compound & theory & remark & result \\
\hline
a single Ir adatom at a B step (with a triangular microfacet), with Cu in every second site of its edge, of Ir(111) & r2SCAN+rVV10 & the adatom is metastable, as it's lower once it enters or rearranges the surface; the added element's arrangement is assumed & distance to the nearest Ir atom at the step's foot 2.49 Å; atoms-in-molecules (Bader) charge at the step foot -0.11 e; magnitude of the Hirshfeld spin moment at the step's foot 0.49 Bohr magnetons \\
single Ru adatom on the Cu_0.75Ir_0.25 top layer of Cu(100) & r2SCAN+rVV10 & the adatom is metastable, as it's lower once it enters or rearranges the surface; the added element's arrangement is assumed & d$_{min}$(adatom–Ir) at the lowest-energy adsorption site 2.38 Å; height h at the preferred adsorption site, above the top atom of the clean surface 1.65 Å; q$_{Bader}$ at the most stable adsorption site 0.10 e; unsigned Hirshfeld spin moment of the adatom in its ground-state adsorption site 2.21 Bohr magnetons \\